Computed values

| Formula | Case | Theory | Remark | Result |
|---|---|---|---|---|
| pristine ruthenium (0001) substrate | C atom (in C3H9Si; bonded to 3 H and Si, and to Ru of the surface; one of 2 alike) of reacted SiHMe3 (split into C3H9Si (on Ru) and H (on Ru)), adsorbed at an areal density of 0.99/nm² | PBEsol ΔSCF on r2SCAN+rVV10 geometries | its lab check passed, but had no case like this; other products may be lower | core-level C 1s binding energy (from the Fermi level, calibrated to one measured line) 283.66 eV |
| SiH$_4$ adsorbed on non-crystalline SiO$_2$ after drying, with strained, exposed Si atoms and 1.4 free OH per square nanometre | non-dissociative adsorption, θ = 0.69 nm⁻² | r2SCAN+rVV10 | one small patch, and a learned potential made the glass; the surface is metastable, as it has a lower form; at best metastable, as a reacted form is lower in r2SCAN+rVV10 | shortest nonbonded distance from adsorbate Si to surface O 3.11 Å; largest change in Si-H bond length on adsorption 0.006 Å |
| wurtzite GaN with 12.5% Be on the cation sublattice compensated by V_N on 4.17% of N sites | 0 GPa, one Ga$_{42}$Be$_6$N$_{46}$ quasirandom supercell, spatially uniform +P to −P switching through P6_3/mmc | DFT-PBEsol | the same calculation in r2SCAN+rVV10 missed its lab check; real films switch at far lower fields | intrinsic coercive field from the path's steepest slope (forward) 41.7 MV/cm; intrinsic coercive field from the path's steepest slope (backward) 38.6 MV/cm |
| reaction W((CH3)3CN)(N(CH3)2)2* → W((CH3)3CN)(N(CH3)2)* + N(CH3)2* on Si-terminated tetragonal WSi2(112) | - | harmonic transition-state theory on optB88-vdW//rev-vdW-DF2 | the same calculation in rev-vdW-DF2 missed its lab check on barriers; the barrier may be too low, as DFT didn't follow the whole path | log10 of the forward rate constant in s⁻¹ (200 °C) 11.9; log10 of the forward rate constant in s⁻¹ (300 °C) 12.1; log10 of the forward rate constant in s⁻¹ (400 °C) 12.3; log10 of the backward rate constant in s⁻¹ (300 °C, per site at unit coverages) 4.6 |